Calculated properties

Formula  Space group  Functional  Average volume per atom [Å3/atom]
CsC8Te  #12  r²SCAN+rVV10  18.9
MgNb2O4  #60  r2SCAN  11.2
Mn7CrSi16O40  #1  r²SCAN+U  9.7
Ba7MgIr8F48  P1  r2SCAN  14.3